[HSEsol] Ag8In [I4/mmm], (100) facet, slab thickness = 17.3 Å: WF = 4.14 eV
[r²SCAN] Ag2CuZn3 [Cmmm], (010) facet, slab thickness = 12.6 Å: WF = 4.64 eV
[LDA] Ag4CuIn [P4/mmm], (110) facet, slab thickness = 4.2 Å: WF = 4.70 eV
[LDA] HfZr3NbN5 [Imm2], (010) surface, 9.0 Å film: WF = 2.78 eV